First-principles data

crystal; space group; system; functional; remark; result
ScGaAl2N4; P3m1; -1% uniaxial strain along [0001]; HSE06+BSE; -; "binding energy of the lowest Q = 0 exciton 0.354 eV; excitation energy of the lowest-lying bright excitonic state 4.007 eV; refractive index at 589 nm including excitonic effects 2.412"
monoclinic V₄Mo₂N₃; C2; -; HSE; -; cell volume per atom 11 A^3/atom
rhombohedral barium titanate; -; +2.25% strain along the [112̄0] axis, no transverse cell relaxation; rigid-ion Morse (force field); doubtful; "E_strain 5.903 meV atom⁻¹; longitudinal stress in uniaxial tension (+) or compression (−) 6.415 GPa"
tetragonal Cs₂AlCl₅; I4mm; -; GGA-PBEsol; doubtful; harmonic mean of the directional hole effective masses 2.759 m₀
Heusler LiAg2In; Fm-3m; -; AM05; -; "DOS near E_F (about ±0.2 eV) 0.272 states/eV per atom; average electron speed at the Fermi level 12.71 10⁵ m/s"
rhombohedral Mg₃Al₂O₆; R3m; fixed Mg₃Ga₂O₆ cell; GGA-PBEsol; -; computed smallest direct gap 3.272 eV
tetragonal Zn₂GeTe₄; I4̄; -; HSEsol; -; "elastic constant C13 25.11 GPa; elastic constant C33 54.89 GPa; elastic constant C44 27.97 GPa; Poisson's ratio (Hill) 0.246; polycrystalline longitudinal sound velocity 3.427 km/s; shear sound speed (polycrystalline) 1.989 km/s"
monoclinic scandium(III) telluride; C2/c; -; GGA-PBEsol; -; lowest zone-center optical phonon frequency (negative if imaginary) 42.66 cm^-1